First-principles data

Within B3LYP-D4/C-PCM, the intermediate in the aqueous oxidation of the Si-Si bond of SiH(SiH3)F-SiH3 (a cluster model of silicon) by H2O2 with HCl (3 further explicit waters, etchant at 1 mol/L, its parts already together, multistep oxidation; at this point: adduct) is found to have a Si(central)–Si(leaving) bond length of 2.361 Å, an interatomic distance between Si and O in the new bond of 2.009 Å and an angle between the newly bound group and the leaving group at the reaction center of 83 °.
Within ωB97M-V/SMD//B3LYP-D4, the second intermediate in the aqueous cleavage of the Si-Si bond of Si(OH)-Si at a corner of a ten-atom cage cut from silicon and capped with H, as on a (111) face (a cluster model of silicon) by HF2⁻ with NH4⁺ (3 further explicit waters, etchant at 1 mol/L, its parts already together, associative path; at this point: with the bond broken and a new group on the center) is found to have a Wiberg bond order (WBO) of the silicon–silicon bond to the leaving group of 0.31, an IAO charge on the central Si atom of 1.01 e, an IAO-derived partial atomic charge on the Si being displaced of -0.20 e and a new-bond Si–F Wiberg index of 0.49.
aqueous-phase B–O bond breaking in the BF2-OSi(OH)3 borosilicate-glass cluster model by anionic OH⁻ with N(CH3)4⁺ (associative mechanism, 3 additional explicit waters, preformed etchant complex at 1 mol/L) was studied in PBE0-D3(BJ)/SMD//B3LYP-D4 (remark: this method missed its lab check), where its maximum Gibbs energy rise from the reactants or any minimum to a later transition state at 25 °C equals 92.6 kJ mol⁻¹ and its log10 k (Eyring, per bond, k in s⁻¹, 25 °C, 1 M preassociated etchant) equals -3.4.
the gas-phase insertion Al(CH3CH(CH3)O)(CH3)2 + SiHCl → Al(CH3CH(CH3)O)(SiHClCH3)(CH3) was studied in CCSD(T)//ωB97X-D3(BJ), where its ΔH of reaction at 298 K equals -188.3 kJ mol⁻¹.
Within rev-vdW-DF2, arsenic atom replacing selenium in a free-standing GaSe monolayer (remark: not checked against measurements) is found to have a ΔH_f for q = 0 with solid As and solid Se as reservoirs of 1.68 eV.
A tantalum interstitial in alpha-Al2O3 (charge 0, spin 1/2, about C1 symmetry, nucleus: Al with 6 O at 1.83 to 2.05 Å, 2.96 Å from the atom with the most spin) was studied in DD-PBE0 on HSE06 geometries, where its ²⁷Al nuclear quadrupole coupling constant (NQCC) equals -5.67 MHz and its integrated spin magnetization in the atom's Voronoi volume equals 0.004 electrons.
Within CCSD(T)//ωB97X-D3(BJ), the isopropyl-cation channel of electron-impact ionization of gaseous Sc(iPr)Cl2, e⁻ + Sc(iPr)Cl2 → ScCl2 + (CH3)2CH⁺ + 2 e⁻ (remark: not checked against measurements) is found to have a 0 K thermochemical threshold energy of 10.50 eV.
An ordered monolayer of the aminosilane C16H37NSi (O-H* + R-SiMe2(NMe2) → O-SiMe2R* + HNMe2, R = dodecyl) on hydroxylated rutile SnO2(110), with 4.7 terminal OH and 4.7 bridging OH per nm² was studied in r²SCAN+rVV10 on rev-vdW-DF2 geometries (remark: not checked against measurements; sensitive to the slab's thickness; a small difference, which magnifies errors), where its ΔE per added molecule (2.33 → 3.11 molecules/nm², ΔE < 0 favorable) equals -0.2 eV.
Within HSE06, a defect pair of carbon at the oxygen position and chlorine at the oxygen position in monoclinic O2Zr (global-minimum configuration found for each charge state) (remark: the supercell may bias an open shell's anisotropy; unreliable, as a carrier is only weakly bound; a charge isn't stable at this strain; not checked against measurements) is found to have an E_form(ε_biax = -2%) − E_form(ε_biax = 0), (001) plane, q = -2, E_F = E_V of 980 meV.
A knocked-on nitrogen atom in N2OSi2 (sinoite phase, lattice parameters c < b < a, knock-on atom bound to 3 Si, supercell of 200 atoms at 0 K, launched with 17.2 eV in the [-0.36 -1 0.1] direction, 69° from head-on toward a bonded neighbour, O atom 4.1 Å ahead and 0.2 Å off the launch line, single run) was studied in r²SCAN molecular dynamics, where its potential energy increase ΔU with respect to the ideal lattice after 2.92 fs equals 1.49 eV, its potential energy increase ΔU with respect to the ideal lattice after 3.66 fs equals 2.11 eV, its potential energy increase ΔU with respect to the ideal lattice after 5.15 fs equals 3.42 eV, its potential energy increase ΔU with respect to the ideal lattice after 8.31 fs equals 6.25 eV, its potential energy increase ΔU with respect to the ideal lattice after 11.83 fs equals 9.17 eV and its potential energy increase ΔU with respect to the ideal lattice after 17.13 fs equals 11.85 eV.
A selenium-on-zinc antisite in sphalerite SeZn (total magnetic moment 0 μB for q = +2 and 1 μB for q = +1) was studied in HISS + one-dimensional multiphonon theory with HSE06 coupling (remark: a lower electronic state was found; the carrier changes its orbital on the way; such values missed their lab check badly, and real capture can be far faster), where its direct multiphonon hole capture cross-section at 300 K, charge state +1 equals 3e-19 cm².
Within HSE06 on r²SCAN+rVV10 geometries, 2H-MoSe2 (P63/mmc) with a substitutional Zr_Mo density of 6.7×10²⁰ cm⁻³ (4.17% of the Mo sublattice) (bulk layered material, ordered neutral dopants, lattice constants fixed at pristine r2SCAN+rVV10 values, SOC neglected) (remark: not checked against measurements; its carriers are neither clearly free nor bound; the valence band edge is ill-defined) is found to have a calculated VBM-referenced mean energy of the in-gap impurity band (IB) of 0.10 eV, a calculated E_bottom(in-gap impurity band) − E_V of 0.05 eV, a calculated E_top − E_VBM for the impurity band in the gap of 0.23 eV, a fractional occupation of the impurity band in the band gap of 5 %, a Zr character of the in-gap impurity band of 10 % and a percentage of the dopant-induced band in the gap residing on the atoms next to zirconium of 11 %.